Computed values

When a surface Si atom (bonded to O and 2 Ge, and to C of the adsorbate; 1.3 Å below the adsorbate-free surface's top heavy atom) beside reacted C2H4 (inserted into a surface Ge-Si bond) on Si0.5Ge0.5(100), with OH on each dimer's Si and H on its Ge, on alternate sides of the row (coverage 0.82 per nm²) is calculated with PBEsol ΔSCF on r²SCAN+rVV10 geometries (remark: one random arrangement of the alloy; other products may be lower), the Si 2p3/2 core-level binding energy (CLBE, from the surface's pre-adsorption vacuum level, aligned to one measured peak) is 104.61 eV and the ΔEB(Si 2p3/2) relative to the substrate line is 0.85 eV. We ran r²SCAN+rVV10//rev-vdW-DF2 on the reaction H2* → 2 H* on Si-terminated NiSi2(111) precovered with 13.0 Si per nm² (1.15 nm² cell) (remark: the same calculation in rev-vdW-DF2 missed its lab check on clean surfaces' barriers; the surface itself rearranges; it binds differently on the clean surface) and found that its transition-state energy relative to that on the clean surface, both referenced to the gas phase is -0.21 eV. When a Si dangling bond (backed by three O) near the interface of SiO2 on Si(001) (model 3) (3.6 Å into the amorphous SiO2 from interface 2, total charge 0, reaction: Si• + H2S → Si-SH + H) is calculated with DFT-r2SCAN (remark: one path at one site in one model; not checked against measurements), the Ea (forward) is 0.14 eV, the back-reaction barrier, Eb,rev is 0.07 eV and the ΔE_rxn is 0.07 eV. When the removal of one surface atom as HfF4(g) on fluorinated m-HfO2(001) (7.6 bridging F nm⁻²) after exchange of 3.8 O nm⁻² for 2 F apiece (1.05 nm² cell) is calculated with HSE06//r²SCAN+rVV10 (remark: not checked against measurements; an upper bound; the starting surface has a lower form), the E_removal (easiest site found, any ligands from the surface) is 3.50 eV. When SiH3N(CH3)2 + HBr → SiH3Br + HN(CH3)2 (gas-phase protonolysis) is calculated with ωB97X-D3(BJ), the entropy of reaction at 298 K and 1 bar is 8.2 J/(mol K) and the ΔZPVE from reactants to products is 12.8 kJ mol⁻¹. When a defect pair of interstitial hydrogen and tantalum replacing zirconium in monoclinic zirconia (charge +1, spin 1/2, about C1 symmetry, nucleus: Zr with 7 O at 2.05 to 2.25 Å, 3.4 Å from the atom with the most spin) is calculated with DFT-HSE06 (remark: hardly checked against measurements for such a metal; this charge is never the stable one; the isotropic part lacks core polarization), the b(⁹¹Zr) (axial hf coupling, A∥ = a + 2b) is 0.56 MHz. We ran HSE06-D3(BJ)//r²SCAN+rVV10 on the reaction Si-H* + W(NtBu)2(NMe2)2 → Si-NMe2* + WH(NtBu)2(NMe2) (ligand's swap with surface hydrogen) on Si(100)-(2×1), with one H on each dimer atom (1.18 nm² cell) (remark: its k-points omit Γ, so the gap may be too wide) and found that its lowest unoccupied orbital energy of the slab on the vacuum scale after the step, once any gaseous product has left is -3.13 eV. When GaEt3 adsorbed on bare MgO(100) (coverage 0.71 per nm², intact) is calculated with HSE06-D3//r²SCAN+rVV10 (remark: not checked against measurements), the electronic adsorption energy ΔE_ads, exothermic negative is -1.81 eV.